formula, space group, method, remark, energy relative to the composition-weighted average of CuI and CuCl in their F-43m forms [meV atom⁻¹]
ordered CuI0.5Cl0.5, #115, GFN1-xTB (tight binding), doubtful: the cell and its end members may not have kept one structure, 18.03